{"compound": "the gas-phase ion-pair formation e⁻ + LaCl3(C2H4) → LaCl3⁻ + C2H4⁺ + e⁻", "method": "PBE0-D3(BJ)//ωB97X-D3(BJ)", "remark": "not checked against measurements", "Eth (thermochemical, 0 K) [eV]": 9.42}
{"compound": "gas-phase ion-pair formation e⁻ + InMe(SiH3) → In(SiH3)⁺ + CH3⁻ + e⁻", "method": "r2SCAN-D4//ωB97X-D3(BJ)", "remark": "not checked against measurements", "Eth (thermochemical, 0 K) [eV]": 8.45}
{"compound": "the gas-phase dissociative ionization e⁻ + MgCl(NHMe) → Mg(NHMe)⁺ + Cl + 2 e⁻", "method": "PBE0-D3(BJ)//ωB97X-D3(BJ)", "remark": "not checked against measurements", "Eth (thermochemical, 0 K) [eV]": 11.82}
{"compound": "the gas-phase dissociative electron attachment e⁻ + ZnMeI → ZnI⁻ + CH3", "method": "CCSD(T)//ωB97X-D3(BJ)", "remark": "not checked against measurements", "Eth (thermochemical, 0 K) [eV]": 0.83}
{"compound": "the gas-phase dissociative ionization e⁻ + WO(NMe2) → WO⁺ + NMe2 + 2 e⁻", "method": "B2GP-PLYP-D3(BJ)//ωB97X-D3(BJ)", "remark": "not checked against measurements", "Eth (thermochemical, 0 K) [eV]": 11.48}
{"compound": "the gas-phase dissociative ionization e⁻ + TaF2Cl2 → TaFCl2⁺ + F + 2 e⁻", "method": "B2GP-PLYP-D3(BJ)//ωB97X-D3(BJ)", "remark": "not checked against measurements", "Eth (thermochemical, 0 K) [eV]": 13.54}
{"compound": "gas-phase dissociative ionization e⁻ + TiCl3(SMe) → TiCl2(SMe) + Cl⁺ + 2 e⁻", "method": "r2SCAN-D4//ωB97X-D3(BJ)", "remark": "not checked against measurements", "Eth (thermochemical, 0 K) [eV]": 17.35}
{"compound": "gas-phase ion-pair formation e⁻ + Mo(NtBu)2Me2 → Mo(NtBu)2Me⁺ + CH3⁻ + e⁻", "method": "r2SCAN-D4//ωB97X-D3(BJ)", "remark": "not checked against measurements", "Eth (thermochemical, 0 K) [eV]": 9.35}
{"compound": "the gas-phase ion-pair formation e⁻ + SiH2(C2H4) → SiH2⁻ + C2H4⁺ + e⁻", "method": "r2SCAN-D4//ωB97X-D3(BJ)", "remark": "not checked against measurements", "Eth (thermochemical, 0 K) [eV]": 10.99}
{"compound": "gas-phase ion-pair formation e⁻ + BHMeCl → BMeCl⁺ + H⁻ + e⁻", "method": "B2GP-PLYP-D3(BJ)//ωB97X-D3(BJ)", "remark": "not checked against measurements", "Eth (thermochemical, 0 K) [eV]": 10.49}
{"compound": "the gas-phase ion-pair formation e⁻ + Si(OMe)(OEt) → Si(OMe)⁺ + OEt⁻ + e⁻", "method": "ωB97M-V//ωB97X-D3(BJ)", "remark": "not checked against measurements", "Eth (thermochemical, 0 K) [eV]": 9.25}
{"compound": "SiCl(OSiH3)⁻ formation by electron attachment to gas-phase SiCl2(OSiH3) with loss of a neutral chlorine atom", "method": "B2GP-PLYP-D3(BJ)//ωB97X-D3(BJ)", "remark": "not checked against measurements", "Eth (thermochemical, 0 K) [eV]": 2.13}
{"compound": "gas-phase electron–SOBr2 collision process yielding the SOBr⁺ fragment ion, a neutral Br atom and 2 free electrons", "method": "CCSD(T)//ωB97X-D3(BJ)", "remark": "not checked against measurements", "Eth (thermochemical, 0 K) [eV]": 10.88}
{"compound": "gas-phase dissociative electron attachment e⁻ + ZnH(NHtBu) → Zn(NHtBu) + H⁻", "method": "ωB97M-V//ωB97X-D3(BJ)", "remark": "not checked against measurements", "Eth (thermochemical, 0 K) [eV]": 2.77}
{"compound": "Ta(NH2)3⁻ formation by electron attachment to gas-phase TaO(NH2)3 with loss of a neutral oxygen atom", "method": "ωB97M-V//ωB97X-D3(BJ)", "remark": "not checked against measurements", "Eth (thermochemical, 0 K) [eV]": 8.40}
{"compound": "the gas-phase ion-pair formation e⁻ + TaMe4 → TaMe3⁺ + CH3⁻ + e⁻", "method": "r2SCAN-D4//ωB97X-D3(BJ)", "remark": "not checked against measurements; a structure keeps a stray imaginary mode", "Eth (thermochemical, 0 K) [eV]": 9.08}